Simulation summary

| Crystal | Symmetry | System | Theory | Remark | log₁₀ solubility of H (H/host atomic ratio) at 100 °C | log₁₀ solubility of H (H/host atomic ratio) at 400 °C | log₁₀ solubility of H (H/host atomic ratio) at 800 °C |
|---|---|---|---|---|---|---|---|
| Pd | Fm-3m | H trapped at a vacancy, vacancies in equilibrium, under 1 bar of H2, if no compound forms | PBEsol on rescaled r²SCAN geometries | not checked against measurements; run without spin, though r2SCAN would give the crystal moments | -15.3 | -9.6 | -6.9 |
| titanium monosilicide | Pnma, orthorhombic | H_{i}, in equilibrium with H2 at 1 bar, compound phases excluded | PBEsol on rescaled r²SCAN geometries | not checked against measurements | -3.6 | -3.6 | -3.7 |
| tantalum monocarbide | Fm-3m, cubic | H_{i}, in equilibrium with H2 at 1 bar, compound phases excluded | RPBE on rescaled r²SCAN geometries | not checked against measurements | -35.0 | -20.8 | -14.2 |
| purple gold | Fm-3m, cubic | H_{i}, in equilibrium with H2 at 1 bar, compound phases excluded | PBEsol on rescaled r²SCAN geometries | not checked against measurements | -14.9 | -9.3 | -6.6 |
| Mo | Im-3m | H trapped at a vacancy, vacancies in equilibrium, under 1 bar of H2, if no compound forms | RPBE on rescaled r²SCAN geometries | not checked against measurements | -35.9 | -20.8 | -13.7 |
| metallic rhodium | Fm-3m, cubic | H_{i}, in equilibrium with H2 at 1 bar, compound phases excluded | r²SCAN | - | -6.1 | -4.8 | -4.1 |
| ruthenium monosilicide | Pm-3m, cubic | H_{i}, in equilibrium with H2 at 1 bar, compound phases excluded | r²SCAN | not checked against measurements | -29.0 | -17.3 | -11.9 |
| zirconium disilicide | Cmcm, orthorhombic | H_{i}, in equilibrium with H2 at 1 bar, compound phases excluded | RPBE on rescaled r²SCAN geometries | not checked against measurements | -18.4 | -11.7 | -8.5 |